DFT results

1. trigonal α-quartz SiO2 (0001), bare and siloxane-reconstructed, then loaded with HF at 0.7 per square nanometre, recoil ejection of SiF from the surface, entire SiF fragment knocked perpendicularly away from the surface, initially held by 3 Si–O bonds with its Si atom 1.52 Å lower than the highest atom, lateral cell area 1.44 nm², 0 K: r2SCAN meta-GGA (remark: on a coarse k-mesh that may miss the band edges) calculated E_g (slab, before recoil) 6.39 eV